Li2TcCl6 in #12 by DFT (r2SCAN) -> crystallographic density D_x 2.65 g/cm³, decomposition energy (negative if stable) -43 meV/atom, cohesion energy 3.42 eV/atom